Simulation summary

Formula, Method, Interface energy [J m⁻²]
NbO/GaN(000-1) metal-semiconductor junction, DFT-r2SCAN, -1.10
NbNi3/Ge(100) metal-semiconductor junction, DFT-r2SCAN, 0.89
Ni3Sn4/Cd2SeTe(001) metal-semiconductor junction, DFT-r2SCAN, 0.76
TiRu/ZnO(000-1) metal-semiconductor junction, DFT-r2SCAN, -0.60
Ga/ZnTe(001) metal-semiconductor junction, DFT-r2SCAN, 0.45
Nb3Ga2/GaAs(110) metal-semiconductor junction, DFT-r2SCAN, 1.21
V3Si/3C-SiC(110) metal-semiconductor junction, DFT-r2SCAN, 2.21
CaSi on Cd2SeTe(110), DFT-r2SCAN, -1.20
Ti2Ga3/ZnSe(001) metal-semiconductor junction, DFT-r2SCAN, 0.37
Ru/InGaAs2(110) metal-semiconductor junction, DFT-r2SCAN, 1.05
AuCu/H-terminated diamond(110) metal-semiconductor junction, DFT-r2SCAN, 0.06
TiPt3/AlGaAs2(110) metal-semiconductor junction, DFT-r2SCAN, 0.68
Ti3Sb/c-BN(001) metal-semiconductor junction, DFT-r2SCAN, 2.49
La3Sn7/Si(100) metal-semiconductor junction, DFT-r2SCAN, 0.62
ScPt/ZnO(0001) metal-semiconductor junction, DFT-r2SCAN, -2.86
RhIn/AlN(0001) metal-semiconductor junction, DFT-r2SCAN, 2.02
NiZn/6H-SiC(0001) metal-semiconductor junction, DFT-r2SCAN, 1.37
TiPt8 on GaSb(110), DFT-r2SCAN, -0.42
"Ru2Si/Si(111) metal-semiconductor junction, with interfacial Ge", DFT-r2SCAN, 0.32
Ta on ZnO(10-10), DFT-r2SCAN, -0.74
Ni4B3/SiGe(100) metal-semiconductor junction, DFT-r2SCAN, 0.62
HfNi2Si2 on InAlP2(001), DFT-r2SCAN, 0.79
Y on Ge(111), DFT-r2SCAN, -3.67
Rh/GaAs(100) metal-semiconductor junction, DFT-r2SCAN, 0.18